First-principles data

neon–xenon neutral-atom pair in isolation, lowest electronic state found, relative to the separated-atom limit
functional: scalar-relativistic MP2
remark: the same calculation in r2SCAN missed its lab check on noble gases' repulsion below 80 eV
interaction energy at a separation of 0.2 Å: 9632.2 eV
interaction energy at a separation of 0.25 Å: 5938.8 eV
interaction energy at a separation of 0.3 Å: 3944.2 eV
interaction energy at a separation of 0.35 Å: 2756.7 eV
interaction energy at a separation of 0.4 Å: 1967.2 eV
interaction energy at a separation of 0.5 Å: 1052.8 eV

B_ad on the (111) face of Rh, 1.8 B atoms per nm², energetically preferred site
functional: rev-vdW-DF2
smallest of the three boron vibration frequencies in the rigid-lattice approximation: 461 cm-1
second lowest of the three B normal-mode frequencies in a rigid host: 462 cm-1
largest of the three boron vibration frequencies in the rigid-lattice approximation: 564 cm-1

Hf(OEt)4 adsorbed on β-Si3N4(0001) with 6.0 NH2 and 6.0 NH per nm², molecular adsorption, coverage 0.67 nm⁻²
functional: rev-vdW-DF2//r2SCAN+rVV10
remark: not checked against measurements; counts from the monomer, though the vapour can be largely dimers
adsorption energy, negative when adsorption is favourable: -1.16 eV

the reactant complex of the gas-phase reaction CoCp(CO) + SiF(OH)(OSiH3)2 → CoH(OSiF(OSiH3)2)Cp(CO), triplet; second reactant: a molecular model of a silanol beside a fluoride; surface modeled: silica
functional: ωB97X-D3(BJ)
S − S(separated reactants) at 298 K and 1 bar: -205.2 J/(mol K)
cobalt–silicon interatomic distance for the additional bond joining the reactants: 2.94 Å
Mayer bond order (MBO) of the additional Co–Si bond linking the reactants: 0.17
cobalt–hydrogen interatomic distance for the additional bond joining the reactants: 1.90 Å
Mayer bond order (MBO) of the additional Co–H bond linking the reactants: 0.17
sum of Hirshfeld atomic charges Σq over the fragment from reactant 1: -0.12 e